* amorphous InGaZnO_x (In/Ga/Zn molar ratio 1/4/1), O atom (bonded to 1 Ga and 2 Zn; 1.68 Å from the defect) at interstitial H (charge -1; as a hydroxyl; nearest metals Ga at 2.4 Å, Zn at 2.5 Å, Ga at 2.8 Å, In at 2.8 Å and Zn at 3.0 Å): r²SCAN (remark: not checked against measurements; a learned potential made the glass; metals trap two of the electrons, and in HSE06 such forms are almost never as stable as charge +1; without the cell's charged background, about 0.2 eV higher per unit of positive charge; with the core hole its sign may differ) initial-state O 1s binding energy relative to the average for oxygen in the defect-free film -0.04 eV, initial-state contribution to the O 1s binding energy shift, referenced to the same atom with no defect present 0.32 eV